Computed values

ordered AlSb0.75As0.25 in P-43m, Br at the As position, an ordered alloy by r2SCAN+rVV10 -> QTAIM charge of the Br atom with the defect in the +2 charge state -0.85 e, QTAIM charge of the Br atom with the defect in the +1 charge state -0.87 e